Calculated properties

CsAgS (P4/nmm) / DFT-r2SCAN (remark: doubtful) / reciprocal of the direction-averaged inverse hole effective mass 0.901 m_0
MoIr (P4/mmm) / RPA@r²SCAN / ΔE$_f$ -0.31 eV atom⁻¹